With r2SCAN+rVV10, we obtain for Na2PbI4 (Cmmm) a magnetic moment per atom of 0.00 Bohr magnetons per atom.

Calculations on Hf2Fe3Si (P63/mmc) with DFT (r2SCAN) yield a crystallographic density Dx of 10.80 g/cm^3, a decomposition energy (negative if stable) of -22 meV atom⁻¹, an energy of cohesion of 5.71 eV/atom and a Fermi-level density of states of 0.35 per eV per atom.

Calculations on Na3BiZnS4 (R3m) with DD-r2SCANH with spin-orbit coupling yield a calculated electronic band gap of 1.89 eV.

With DFT (PBE), we obtain for Na2Cu2TiSe4 (Pm) a cell volume per atom of 23.6 Å³ per atom.